Calculated properties

formula, system, functional, remark, ΔWF upon coating [eV]
bare β-Mo2N(001), "ordered monolayer of the amine C6H7N (R-NH2 → RNH2*, R = phenyl), 3.69 molecules per nm², 2 per cell", rev-vdW-DF2, "this kind of calculation missed its lab check; r2SCAN+rVV10's magnetism here may be an artefact; such changes were mostly too negative; a ring has leant over, and binds through its carbons", -1.36